First-principles data

crystal  space group  functional  hole mass (harmonic mean over directions) [m_e]
Zn2GaNO2  Cmc21  LDA  0.469
Al8P5Bi3  Pm  HLE17  0.285